First-principles data

[HSE06 on r2SCAN geometries] amorphous In-Ga-Zn-O (In:Ga:Zn = 5:1:6), O atom (bonded to 2 In and 1 Ga; 2.29 Å from the defect) at interstitial H (charge -1; as a hydroxyl; nearest metals In at 2.6 Å, In at 2.7 Å, In at 2.7 Å, Zn at 2.8 Å and Ga at 2.9 Å) (remark: such values missed their lab check; a learned potential made the glass; metals trap two of the electrons, and in HSE06 such forms are almost never as stable as charge +1; includes a lasting rearrangement of the glass; the sign means little, as η is near 1): ¹⁷O quadrupolar coupling constant C_Q = 5.21 MHz
[PBEsol] polar orthorhombic (Pca21) ZrO₂ with Ge on 3.12% of the cation sites, cell relaxed to zero stress, single Zr₃₁GeO₆₄ SQS, all units switched together via the tetragonal structure (remark: not checked against measurements): barrier height for polarization switching = 23.8 meV per formula unit, energy of the switched state relative to the initial state, with the dopant sites unchanged = 0.2 meV per formula unit, spontaneous polarization P_s (half the switched charge along c) = 50.0 μC cm⁻²
[r2SCAN+rVV10//rev-vdW-DF2] the reaction cyclo[CCHCHCHCHCH]* + O* → cyclo[CCCHCHCHCH]* + OH* on Rh(211) (remark: the same calculation in rev-vdW-DF2 missed its lab check; the slab's lower magnetic state isn't used): E_TS − E_IS, with the reactants adsorbed separately as the initial state = 1.43 eV
[r2SCAN] amorphous In-Ga-Zn-O (In:Ga:Zn = 10:1:1), O atom (bonded to 4 In; 3.00 Å from the defect) at an O vacancy holding one H (charge +1; as H on metal; the missing O was bonded to 3 In; nearest metals In at 2.1 Å, In at 2.2 Å, In at 2.3 Å, In at 3.5 Å and In at 3.8 Å) (remark: such values missed their lab check; a learned potential made the glass): ¹⁷O quadrupolar coupling constant C_Q = 1.86 MHz, η_Q = 0.82
[r2SCAN] Al at the Σ7 symmetric tilt grain boundary of bcc Mo with boundary plane (321) and tilt axis [-111], X_Mo substitutional at the GB, distance to GB plane 1.8 Å, one X atom per 0.93 nm² (remark: this method missed its lab check): E_seg vs. substitutional solute in bulk Mo (E_seg < 0: segregation favored) = -0.33 eV
[r2SCAN with HSE06 band edges] low quartz (silicon(IV) oxide), gold interstitial defect, chemical potentials referenced to the elemental phases (remark: a lower state may be missing; not checked against measurements): defect formation energy E^f for a mid-gap Fermi level = 4.11 eV, stable charge state q at midgap E_F = 1 e
[r2SCAN+rVV10] one Mn atom on free-standing monolayer 1T-HfS2 with two S vacancies, one in each face and as close as they can be (remark: not checked against measurements): permeation barrier across the sheet, referenced to the landing site = 1.77 eV
[r2SCAN with HSE06 band edges] cubic perovskite strontium titanium oxide, copper replacing strontium (remark: less sure for a partly filled d or f shell; the host's gap is unsure; this method missed its lab check): (1+/0) defect level above the top of the valence band = 1.35 eV, (1+/0) defect level below the bottom of the conduction band = 1.98 eV, (0/1−) defect level above the top of the valence band = 2.30 eV, (0/1−) defect level below the bottom of the conduction band = 1.03 eV